Calculated properties

TiB₂ (space group P6/mmm, No. 191), Zr impurity, rich limits set by the pure elements or spontaneous vacancies, ignoring other compounds; optB86b-vdW on r2SCAN geometries (remark: the same calculation in r2SCAN missed its lab check; may not be converged with the cell's size; this route is in doubt); equilibrium activation energy of diffusion by Ti vacancies, from its most stable site (Ti-rich): 11.50 eV; equilibrium activation energy of diffusion by Ti vacancies, from its most stable site (B-rich): 8.21 eV